{"compound": "alpha-Al2O3", "space_group": "R-3c", "system": "B on O's site", "method": "HSE06", "distance from the B atom to its nearest neighbour, O (charge +5) [Å]": 1.27}